Crystal & Space group & Method & Result \\
\hline
Cl$_{6}$LiMn & #12 & r²SCAN+rVV10 & lowest optical phonon frequency at Γ (imaginary shown as negative) 15.26 cm^-1 \\
SSc$_{2}$Te$_{2}$ & #15 & HSE06 & atomic volume 26 Å3/atom \\
IrSe$_{4}$Sn & #2 & HISS & theoretical electronic band gap 0.0 eV \\
VZn3 & P63/mmc & r²SCAN & electronic density of states near the Fermi level (within about 0.2 eV) 0.347 states/eV per atom; spin polarization around the Fermi energy -2.67 %; highest spin magnetic moment among all atomic sites 1.267 μ_B; relative total energy (Pm-3m phase taken as zero) 57.96 meV atom⁻¹ \\